| Formula | Case | Method | Remark | Energy cost of releasing the etch product from the surface into the gas phase [eV] |
|---|---|---|---|---|
| 5-coordinated surface site of ScF₃ (100) | reaction ScCl2* + F* → Sc vacancy + ScFCl2(g) at a top Sc atom (originally bonded to 5 F), 1.62 nm² cell | HSE06-D3(BJ)//r2SCAN+rVV10 | not checked against measurements; a state may be metastable; the vacancy's form may be peculiar to r2SCAN+rVV10 | 5.58 |
| (101̄4) MnCl₂ surface | reaction Mn(CH3)2* → Mn vacancy + Mn(CH3)2(g) at a top Mn atom (originally bonded to 5 Cl), 1.58 nm² cell | rev-vdW-DF2//r2SCAN+rVV10 | not checked against measurements; a state may be metastable | 1.53 |
| (0001) LaF₃ surface | reaction La(CH3)3* → La vacancy + La(CH3)3(g) at a top La atom (originally bonded to 9 F), 1.33 nm² cell | r2SCAN+rVV10 | not checked against measurements | 5.27 |
| clean (100) surface of MgO | reaction Mg(HCOO)2* + 2 H* (on O) → Mg vacancy holding 2 H + Mg(HCOO)2(g) at a top Mg atom (originally bonded to 5 O), 1.41 nm² cell | r2SCAN+rVV10 | not checked against measurements; a state may be metastable | 3.16 |
| (101̄4) MgCl₂ surface | reaction Mg(hfac)2* → Mg vacancy + Mg(hfac)2(g) at a top Mg atom (originally bonded to 5 Cl), 1.56 nm² cell | rev-vdW-DF2//r2SCAN+rVV10 | not checked against measurements | 1.91 |
| HfF4(100) with one added HfF4 unit | reaction HfH* + 3 F* → HfHF3(g) at the added Hf atom (originally bonded to 6 F), 1.52 nm² cell | r2SCAN+rVV10 | not checked against measurements | 2.27 |
| fluorinated rutile SnO₂ (110) facet with 9.3 × 10¹⁴ F atoms/cm² | reaction Sn(hfac)* + 3 F* → Sn vacancy + SnF3(hfac)(g) at a top Sn atom (originally bonded to 5 O and 1 F), 1.29 nm² cell | RPBE//r2SCAN+rVV10 | not checked against measurements; sensitive to the slab's thickness | 1.36 |
| β-ZrF₄(100) bearing one additional ZrF₄ unit | reaction Zr(NH3)2* + 4 F* → ZrF4(NH3)2(g) at the added Zr atom (originally bonded to 6 F), 1.54 nm² cell | r2SCAN+rVV10 | not checked against measurements | 3.27 |
| amorphous form of ZrF₄ | reaction ZrCl4* → Zr vacancy + ZrCl4(g) at a top Zr atom (originally bonded to 6 F), 1.39 nm² cell | rev-vdW-DF2//r2SCAN+rVV10 | not checked against measurements; a state may be metastable; one site of one small amorphous model | 0.99 |
| (0001) surface of fluorinated α-Al₂O₃, 15.3 F atoms/nm² | reaction Al(NH3)2* + 3 F* → Al vacancy + AlF3(NH3)2(g) at a top Al atom (originally bonded to 3 O and 3 F), 1.37 nm² cell | rev-vdW-DF2//r2SCAN+rVV10 | not checked against measurements | 1.95 |
| F-covered amorphous HfO₂ (6.7 F atoms/nm²) | reaction Hf(NH3)* + 4 F* → Hf vacancy + HfF4(NH3)(g) at a top Hf atom (originally bonded to 5 F and 1 O), 1.19 nm² cell | rev-vdW-DF2//r2SCAN+rVV10 | not checked against measurements; a state may be metastable; one patch of a glass that a learned potential made; the surface is metastable, as it has a lower form | 3.65 |
| CoCl2(10-14) | reaction Co(CH3)2* → Co vacancy + Co(CH3)2(g) at a top Co atom (originally bonded to 5 Cl), 1.49 nm² cell | r2SCAN+rVV10 | not checked against measurements; its electronic state is in doubt | 2.32 |
| pristine wurtzite ZnO(101̄0) | reaction ZnCl2(CH3CN)2* + 2 H* (on O) → Zn vacancy holding 2 H + ZnCl2(CH3CN)2(g) at a top Zn atom (originally bonded to 3 O), 1.34 nm² cell | r2SCAN+rVV10 | not checked against measurements; a state may be metastable | 3.23 |
| (101̄0) LaCl₃ surface | reaction La(CH3COO)* + 2 Cl* → La vacancy + LaCl2(CH3COO)(g) at a top La atom (originally bonded to 8 Cl), 1.96 nm² cell | ωB97M-V//r2SCAN+rVV10 | not checked against measurements | 5.50 |
| GaF3(01-12) at its fivefold site | reaction Ga(PMe3)* + 3 F* → Ga vacancy + GaF3(PMe3)(g) at a top Ga atom (originally bonded to 5 F), 2.01 nm² cell | RPBE//r2SCAN+rVV10 | not checked against measurements | 2.13 |
| fluorinated (111) facet of bixbyite In₂O₃ carrying 3.4 F per square nanometre | reaction In(HCOO)* + 2 F* → In vacancy + InF2(HCOO)(g) at a top In atom (originally bonded to 3 O and 3 F), 1.78 nm² cell | RPBE//r2SCAN+rVV10 | not checked against measurements; a state may be metastable | 2.97 |
| fluorine-terminated m-HfO₂(1̄11) with a F surface density of 18.3 nm⁻² | reaction HfCl4* → Hf vacancy + HfCl4(g) at a top Hf atom (originally bonded to already come out onto the surface, 6.3 Å from its site, and has 6 F), in a rebuilt form of the surface, 1.31 nm² cell | RPBE//r2SCAN+rVV10 | not checked against measurements; a state may be metastable; includes a rearrangement of the surface; the surface has many rebuilt forms, and lower ones may exist; the surface is metastable, as it has a lower form | -0.44 |
| (010) YF₃ surface | reaction Y(NH3)* + 3 F* → Y vacancy + YF3(NH3)(g) at a top Y atom (originally bonded to 8 F), 1.66 nm² cell | rev-vdW-DF2//r2SCAN+rVV10 | not checked against measurements | 5.32 |
| fluorinated anatase TiO2(101), with 10.3 F per nm² | reaction Ti(CH3)* + 3 F* → Ti vacancy + TiF3(CH3)(g) at a top Ti atom (originally bonded to 4 O and 2 F), 1.16 nm² cell | r2SCAN+rVV10 | not checked against measurements; a state may be metastable | 3.69 |
| bare hexagonal La2O3(0001) | reaction La(acac)3* + 3 H* (on O) → La vacancy holding 3 H + La(acac)3(g) at a top La atom (originally bonded to 6 O), 1.20 nm² cell | RPBE//r2SCAN+rVV10 | not checked against measurements; a state may be metastable; crowded by its periodic images | -1.04 |
| (100) LiF surface | reaction Li(hfac)* → Li vacancy + Li(hfac)(g) at a top Li atom (originally bonded to 5 F), 1.18 nm² cell | HSE06-D3(BJ)//r2SCAN+rVV10 | not checked against measurements | 2.60 |
| (001) SnF₄ surface | reaction Sn(PMe3)* + 4 F* → Sn vacancy + SnF4(PMe3)(g) at a top Sn atom (originally bonded to 6 F), 1.65 nm² cell | rev-vdW-DF2//r2SCAN+rVV10 | not checked against measurements; a state may be metastable | 4.43 |
| α-AlF3(11-20) | reaction Al(CH3)3* → Al vacancy + Al(CH3)3(g) at a top Al atom (originally bonded to 5 F), 1.39 nm² cell | ωB97M-V//r2SCAN+rVV10 | not checked against measurements; a state may be metastable; includes a rearrangement of the surface | 2.12 |
| (101̄4) NiCl₂ surface | reaction Ni(CH3)2* → Ni vacancy + Ni(CH3)2(g) at a top Ni atom (originally bonded to 5 Cl), 1.44 nm² cell | RPBE//r2SCAN+rVV10 | not checked against measurements; another spin state is close in energy; includes a rearrangement of the surface; its electronic state is in doubt | 1.14 |
| amorphous form of AlOF | reaction AlBr2* + F* → Al vacancy + AlFBr2(g) at a top Al atom (originally bonded to 4 F and 2 O), in a rebuilt form of the surface, 1.39 nm² cell | HSE06-D3(BJ)//r2SCAN+rVV10 | not checked against measurements; a state may be metastable; one site of one small amorphous model | 5.21 |
| Rh(111) carrying one adatom | reaction Rh(hfac)2* → Rh(hfac)2(g) at the added Rh atom (originally bonded to 3 Rh), 1.55 nm² cell | r2SCAN+rVV10 | not checked against measurements; crowded by its periodic images; its electronic state is in doubt; r2SCAN+rVV10's magnetism here may be an artefact | 5.20 |
| Ga₂O₃(010) (β phase, bare surface) | reaction Ga(tfac)3* + 3 H* (on O) → Ga vacancy holding 3 H + Ga(tfac)3(g) (tfac = trifluoroacetylacetonate) at a top Ga atom (originally bonded to 3 O), 1.37 nm² cell | RPBE//r2SCAN+rVV10 | not checked against measurements; a state may be metastable; crowded by its periodic images; the surface is metastable, as it has a lower form | -0.18 |
| (111) CdF₂ surface | reaction Cd* + 2 F* → Cd vacancy + CdF2(g) at a top Cd atom (originally bonded to 7 F), 1.50 nm² cell | r2SCAN+rVV10 | not checked against measurements | 4.79 |
| Co(0001) carrying one adatom | reaction CoCl2(PMe3)2* → CoCl2(PMe3)2(g) at the added Co atom (originally bonded to 3 Co), 1.31 nm² cell | rev-vdW-DF2//r2SCAN+rVV10 | not checked against measurements; a ligand lies nearer to the terrace than to the adatom; a state may be metastable; another spin state is close in energy | 3.14 |
| (111) SrF₂ surface | reaction Sr(acac)* + F* → Sr vacancy + SrF(acac)(g) at a top Sr atom (originally bonded to 7 F), 1.29 nm² cell | ωB97M-V//r2SCAN+rVV10 | not checked against measurements | 5.96 |
| Ru(0001) carrying one adatom | reaction Ru(hfac)* → Ru(hfac)(g) at the added Ru atom (originally bonded to 3 Ru), 1.57 nm² cell | r2SCAN+rVV10 | not checked against measurements; another spin state is close in energy; its electronic state is in doubt | 5.30 |